Calculated properties

Ru₂CaS₄O₂ [C2, No. 5]
functional: GGA-PBEsol
remark: doubtful: the cell and its end members may not have kept one structure
ΔE_mix vs. P3̄1m CaRu₂O₆ and P3̄1m CaRu₂S₆: 113.9 meV per atom